DFT results

When Na substituting for Bi (site 2 of 2) in SrBi2O4 in C2/m (1 in 8) is calculated with MACE-MPA-0 (machine-learned potential) (remark: doubtful: it includes the strain energy of another functional's geometry), the ΔE_sub is 1.81 eV.